First-principles data

At the vdW-DF3-opt1 level, Sb₄SeS₂ (No. 166) shows a formation enthalpy of -0.2 eV per atom.
According to PBEsol, NaLaZr₂O₆ (No. 146) (-1.5% uniaxial strain along [1-100]) has an effective mass of electrons of 1.41 m_e.
At the PET-OMat-S+D3(BJ) (machine-learned potential) level, ordered In₀.₅Ga₀.₂₅Al₀.₂₅N (No. 38) (+0.5% uniaxial strain along [100]) shows a ΔE vs. the undeformed cell of 0.215 meV atom⁻¹ and a stress along the uniaxial loading direction (positive for tension) of 1.036 GPa.
According to PBEsol, TiHf₂NbO₈ (No. 21) has a magnetic moment of 0.0 μB per atom.
At the r2SCAN+D3(BJ) level, In3Ga3Se4Te2 (Cm) shows an effective mass of electrons of 0.13 m_e.
At the LDA level, IrNiSi (P4/nmm) shows an average volume per atom of 12 A^3/atom.
According to HSE06, LiAgAl₂Sn₂Se₈ (No. 44) has a formation enthalpy of -0.7 eV per atom.
According to r2SCAN, Hf₂Mn₄Al₃ (No. 164) (spins ferromagnetic) has a magnetic moment of 0.3 μB per atom.
According to LAK, In₂B₃N₅ (No. 119) (at 8 GPa) has an effective mass of electrons of 0.27 m_e.
According to rVV10, W₂SnTe₄Se₂ (No. 156) has a formation enthalpy of 0.0 eV per atom.
According to r2SCAN, SbAlO₃ (No. 8) has an effective mass of electrons of 0.42 m_e.
According to HSE06+D3(BJ), C₁₀F₄N₄S₄ (No. 14) (on the lattice of C10H4N4S4) has an effective mass of electrons of 2.35 m_e.
According to PBEsol, ordered PbCd₀.₅Zn₀.₅Se₂ (No. 156) has an average volume per atom of 31 A^3/atom.
At the r2SCAN+D3(BJ) level, C₈O₄S₂ (No. 58) (on the lattice of C8O4Se2) shows a theoretical min. direct gap of 1.631 eV.
According to rev-vdW-DF2, silver chromium thiophosphate (AgCrP₂S₆) (No. 13) (-1.2% uniaxial strain along [001]) (remark: not the ground state; doubtful) has a mh* (harmonic average over directions) of 1.942 m_e.
According to SOGGA, Sc₄SbTe₂Se (No. 139) has a formation enthalpy of -1.2 eV per atom.